First-principles data

According to HSE06 with spin-orbit coupling where it matters, at 300 K, AgSnBr3 (R3c) has a density of states effective mass of holes calculated with the HSE06 hybrid functional of 1.24 m₀.

At the HSE06 with spin-orbit coupling where it matters, at 300 K level, AlSiCN (Pmn21) (carriers: holes) shows a density of states effective mass of holes calculated with the HSE06 hybrid functional of 0.81 m₀.

According to HSE06 with spin-orbit coupling where it matters, at 300 K, BaAl2As2 (P21/c) (carriers: holes) has a density of states effective mass of holes calculated with the HSE06 hybrid functional of 1.63 m₀.

According to HSE06 with spin-orbit coupling where it matters, at 300 K, Be2ZnCdTe4 (Pmn21) has a density of states effective mass of holes calculated with the HSE06 hybrid functional of 0.41 m₀.

According to HSE06 with spin-orbit coupling where it matters, at 300 K, AlInP2 (Cm) has a density of states effective mass of holes calculated with the HSE06 hybrid functional of 0.70 m₀.

According to HSE06 with spin-orbit coupling where it matters, at 300 K, Ag3SiH2I3 (P21/m) (carriers: holes) has a density of states effective mass of holes calculated with the HSE06 hybrid functional of 0.98 m₀.

At the HSE06 with spin-orbit coupling where it matters, at 300 K level, IrSiS (P21/c) (carriers: holes) shows a density of states effective mass of holes calculated with the HSE06 hybrid functional of 0.58 m₀.

According to HSE06 with spin-orbit coupling where it matters, at 300 K, Hf2N2Te (P42/nmc) (carriers: holes) has a density of states effective mass of holes calculated with the HSE06 hybrid functional of 1.92 m₀.